When SnSiO4 (P21) (+1% biaxial strain in the (010) plane) is calculated with DFT-PBEsol (remark: doubtful), the harmonic mean of the directional hole effective masses is 4.629 m0. We ran rVV10 on ordered W$_{0.25}$Mo$_{0.75}$SeTe (Imm2) (+2.25% (010) biaxial strain, out-of-plane dimension fixed) and found that its harmonic mean of the directional hole effective masses is 1.187 m0 and its mean biaxial stress (tension positive) is 3.431 GPa. We ran DFT-PBEsol on ordered Ba$_{0.5}$Ca$_{0.5}$TiO$_3$ (Imm2) (remark: doubtful) and found that its harmonic mean of the directional hole effective masses is 1.414 m0. When NaLiHfMoO6 (R3) is calculated with DFT-PBEsol, the harmonic mean of the directional hole effective masses is 2.441 m0. When ordered Hf$_{0.25}$Ti$_{0.75}$O$_2$ (Cmmm) is calculated with DFT-PBEsol, the harmonic mean of the directional hole effective masses is 2.488 m0. When Ga$_2$N$_7$Sc$_3$Y$_2$ (Imm2) (in the Y$_2$Sc$_3$In$_2$N$_7$ lattice) is calculated with DFT-PBE, the harmonic mean of the directional hole effective masses is 0.813 m0. We ran DFT-r2SCAN on O$_9$Pb$_3$SnZr$_2$ (Cm) (remark: doubtful) and found that its harmonic mean of the directional hole effective masses is 0.985 m0. We ran DFT-PBEsol on ordered Mg$_{0.5}$Zn$_{0.5}$WO$_4$ (P2) (under uniaxial strain of -1.2% in the [001] direction) and found that its harmonic mean of the directional hole effective masses is 2.352 m0, its strain energy is 1.122 meV/atom and its uniaxial normal stress (compression negative) is -2.546 GPa. When Sn2Pt2S7Se (Cm) (+3% uniaxial strain along [100]) is calculated with r2SCAN+rVV10, the harmonic mean of the directional hole effective masses is 1.103 m0. We ran DFT (LDA) on Sc3In2AlN6 (C2/m) (-1.5% biaxial strain in the (001) plane) (remark: doubtful) and found that its harmonic mean of the directional hole effective masses is 0.464 m0. We ran DFT-PBEsol on BaO$_3$P (P2$_1$/c) (under uniaxial strain of -1.5% in the [100] direction) and found that its harmonic mean of the directional hole effective masses is 3.071 m0, its strain energy is 0.508 meV/atom and its uniaxial normal stress (compression negative) is -0.561 GPa. When O$_3$PbSn (Amm2) (-3.6% (001) biaxial strain, out-of-plane dimension fixed) is calculated with DFT (LDA), the harmonic mean of the directional hole effective masses is 0.639 m0 and the mean biaxial stress (tension positive) is -16.44 GPa. We ran DFT-PBEsol on ordered Sn$_{0.25}$Ge$_{0.25}$Si$_{0.5}$O$_2$ (Imm2) and found that its harmonic mean of the directional hole effective masses is 1.321 m0. When TlMnF$_3$ (thallium manganese fluoride) (Pm$\bar{3}$m) (under uniaxial strain of +2.25% in the [001] direction) is calculated with DFT (LDA), the harmonic mean of the directional hole effective masses is 3.019 m0 and the largest atomic spin magnetic moment is 4.768 μB. When unstrained TlMnF3 (cubic perovskite, Pm-3m) is measured, the ordered moment is 4.9 μB (for Mn, 4.2 K, neutron diffraction). We ran GLLB-SC on Cd2Sn2S3Se (Cm) and found that its harmonic mean of the directional hole effective masses is 0.444 m0. We ran DFT-PBEsol on MnO (manganese(II) oxide) (R$\bar{3}$m) (ε$_{biax}$ = -1.5% in the (0001) plane) and found that its harmonic mean of the directional hole effective masses is 0.701 m0, its largest atomic spin magnetic moment is 4.259 μB and its mean biaxial stress (tension positive) is -4.154 GPa. As measured, unstrained MnO (NaCl type, rhombohedrally distorted, R-3m) has an ordered moment of 4.7 μB (for Mn). We ran mBJ on θ-aluminum oxide (under uniaxial strain of +2% in the [001] direction) and found that its harmonic mean of the directional hole effective masses is 3.917 m0. We ran DFT-PBEsol on PbFCl-type zirconium oxysulfide (ε$_{biax}$ = +1.5% in the (001) plane) and found that its harmonic mean of the directional hole effective masses is 0.455 m0. We ran r2SCAN+D3(BJ) on ordered GaTe$_{0.25}$Se$_{0.75}$ (P3m1) (under uniaxial strain of -0.5% in the [0001] direction) and found that its harmonic mean of the directional hole effective masses is 0.207 m0. We ran DFT-PBEsol on ordered Hf$_{0.25}$Zr$_{0.25}$Ti$_{0.5}$O$_2$ (P422) ([110] axis strained by -4.5%, remaining dimensions unchanged) (remark: doubtful) and found that its harmonic mean of the directional hole effective masses is 1.866 m0. We ran PBE+D3(BJ) on MgO$_4$Sn$_3$ (P4mm) (in the CdSn$_3$O$_4$ lattice) and found that its harmonic mean of the directional hole effective masses is 1.081 m0. We ran DFT-r2SCAN on ordered In$_{0.75}$Al$_{0.125}$Ga$_{0.125}$S (Amm2) and found that its harmonic mean of the directional hole effective masses is 0.572 m0. When O$_6$SnTe$_2$ (Pa$\bar{3}$) is calculated with DFT-r2SCAN, the harmonic mean of the directional hole effective masses is 7.712 m0. We ran DFT (LDA) on In2SeS (P-3m1) and found that its harmonic mean of the directional hole effective masses is 0.121 m0, its Voigt–Reuss–Hill shear modulus is 16.25 GPa, its Hill-averaged Young's modulus is 41.70 GPa, its C11 is 76.37 GPa and its C12 is 25.83 GPa.